Task: estimate the r2SCAN on HSE06 geometries result for the C_{Si}–Hᵢ complex in zinc blende SiGe [F4̄3m] (an ordered alloy, charge 0, spin 1/2, about C3v symmetry, nucleus: Ge with 4 Si at 2.39 to 2.40 Å, 3.65 Å from the atom with the most spin, mean of 3 alike) (remark: the isotropic part lacks core polarization).
Answer: ⁷³Ge Fermi contact hyperfine interaction -17.6 MHz and b(⁷³Ge) (hyperfine tensor with A∥ = a + 2b) -1.58 MHz